Simulation summary

HSEsol+SOC predicts that the (001) surface of KGeTe3 (P-1) (19.6 Å film) has a computed smallest direct gap of 0.397 eV.
SevenNet-l3i5 (machine-learned potential) predicts that monoclinic Ga₂Cs₂As₂O (C2/m) has a shear modulus (Hill average) of 9.17 GPa, a Young's modulus (Hill average) of 23.74 GPa, a Poisson's ratio (Hill average) of 0.295, a longitudinal speed of sound in a polycrystal of 2.565 km/s, a transverse speed of sound in a polycrystal of 1.383 km/s and an elastic Debye temperature of 150.9 K.
DFT-LDA gives a Si dopant on a Sn site (Si_Sn) (site 2 of 3) in orthorhombic ordered Sn₀.₆Ge₀.₄ (F222) (1 in 18) a density of states within about 0.4 eV of the Fermi level of 0.099 states/eV per atom.
TM gives the (1 0 0) face of tetragonal TlFe₂Se₂ (I4/mmm) (3.6 Å film) a net magnetic moment of 1.12 μB per atom.
DFT (PBEsol) gives a S dopant on an O site (S_O) (site 2 of 2) in a sheet of CoSb₂O₃Br₂ (1 in 12) (remark: not the ground state; doubtful) an ionization potential of 5.11 eV.
HSEsol gives a two-dimensional crystal of triclinic Ta₂MnF₁₂ (P1̄) (2 layers) a largest spin moment on one atom of 4.448 μB.
AM05 predicts that an Y dopant on a W site (Y_W) in tetragonal ditungsten boride (W₂B) (I4/mcm) (1 in 16) has a density of states within about 0.4 eV of the Fermi level of 0.506 states/eV per atom.
r2SCAN+SOC gives the (1 1 0) face of tetragonal AuGeP₂ (I4̄2d) (9.8 Å film) (remark: doubtful: it includes the strain energy of another functional's geometry) a surface energy of 0.62 J/m².
HSE06 hybrid DFT predicts that an As dopant on a Sn site (As_Sn) in stannite-type copper zinc tin sulfide (1 in 4) (remark: doubtful: it includes the strain energy of another functional's geometry) has a substitution energy of 2.05 eV.
MACE-MPA-0 (machine-learned potential) gives orthorhombic Pt₅PdW₂ (C222) a formation energy of -0.23 eV per atom.
r2SCAN meta-GGA gives trigonal Pd₂ZrLaSb₂ (P3̄m1) a density of states within about 0.2 eV of the Fermi level of 0.513 states/eV per atom.
HISS predicts that the (0 1 0) face of orthorhombic Pb₂MgSSe₂ (Imm2) (11.8 Å film) has an electron affinity of 3.10 eV.
DFT (PBEsol) gives a neutral Li interstitial (Liᵢ) in monoclinic HfBa₂Se₄ (P2₁/m) (28-atom cell) a computed widest gap near the Fermi level of 1.914 eV and a computed gap between filled and empty levels of 0.000 eV.
r2SCAN meta-GGA predicts that a Bi dopant on a Se site (Bi_Se) (next to 1 Y) in monoclinic InYBa₂Se₅ (P2₁) (1 in 20) (remark: doubtful: the cells may differ in a second way, such as a distortion that only some of them made, so their differences needn't come from the stated change) has a mean distance from the doped site to its nearest neighbour of 2.946 Å.
DFT (PBEsol) predicts that the (11-20) surface of Ti6WO12 (R-3) (9.0 Å film) has a net magnetic moment of 0.21 μB per atom.
DFT (PBEsol) predicts that the (101̄0) face of trigonal CrLiRb₂Br₆ (P3̄m1) (18.9 Å film) has a net magnetic moment of 0.30 μB per atom.
HISS gives monoclinic TmNaS₂O₈ (P2₁/m) a net magnetic moment of 0.17 μB per atom.
HSE06 hybrid DFT gives a two-dimensional crystal of ordered PtS₀.₅Se₁.₅ a computed widest gap near the Fermi level of 2.024 eV and a computed gap between filled and empty levels of 2.024 eV.
HSEsol gives a two-dimensional crystal of trigonal TiP₂O₆F₂ (P3̄) (2 layers) an electron affinity of 4.78 eV.
DFT (PBEsol) predicts that the (101̄0) face of hexagonal GaAu₂Mg (P6₃/mmc) (3.8 Å film) (remark: doubtful) has a density of states within about 0.2 eV of the Fermi level of 0.352 states/eV per atom.
r2SCAN meta-GGA gives a Zn dopant on a Pd site (Zn_Pd) (4-fold site) in orthorhombic Sn₄IrPd₃La₂ (C222) (1 in 9) a lattice constant a of 6.448 Å, a lattice constant b of 6.461 Å, a lattice constant c of 10.83 Å, a mean distance from the doped site to its 4 nearest neighbours of 2.648 Å and a change in volume per atom of 0.082 %.
HSE06 hybrid DFT predicts that the (1 1 0) face of tetragonal Cd₂OS (I4̄2d) (3.9 Å film) has a surface energy of 0.39 J/m².
HSEsol gives trigonal Zn₂Pd₂SrBa (P3̄m1) a density of states within about 0.4 eV of the Fermi level of 0.341 states/eV per atom.
HLE16 gives monoclinic Al₃InP₂Sb₂ (C2) a hole mass (harmonic mean over directions) of 0.297 m_e.
HISS+SOC predicts that a two-dimensional crystal of rhombohedral ordered Hf₀.₂₅Zr₀.₇₅Se₂ (R3̄m) (2 layers) has an electron affinity of 5.11 eV.
r2SCAN meta-GGA gives orthorhombic InAl₂Cu₂Ni₂ (Amm2) a density of 7.481 g/cm³, a mean distance to the nearest neighbour of 2.512 Å, a lattice constant a of 4.215 Å, a lattice constant b of 4.223 Å, a lattice constant c of 20.61 Å and a mean distance from Al to its 14 nearest neighbours of 2.744 Å.
DFT-LDA predicts that an Al dopant on a Zn site (Al_Zn) in trigonal Zn₂Ni₂Ca₃Sb₄ (P3̄m1) (1 in 6) has a density of states within about 0.4 eV of the Fermi level of 0.479 states/eV per atom.
HSE06 hybrid DFT gives the (0 1 0) face of monoclinic Pb₄MgSe₅ (C2/m) (8.4 Å film) a computed band gap of 1.90 eV.
HSE06 hybrid DFT gives a Sn dopant on a Ge site (Sn_Ge) (next to 3 Cu and 6 Sc) in trigonal CuScGe (P31m) (1 in 9) a substitution energy of 0.88 eV.
DFT (PBEsol) gives a N dopant on a C site (N_C) (site 2 of 3) in monoclinic Ta₂Zr₄C₅ (C2/m) (1 in 15) a density of states within about 0.4 eV of the Fermi level of 0.291 states/eV per atom.
r2SCAN meta-GGA gives tetragonal Zn₆HgCdSe₈ (P4̄2m) a formation energy of -0.75 eV per atom.
DFT (PBEsol) predicts that Y3CuO (Cmcm) has a formation energy of -1.31 eV per atom.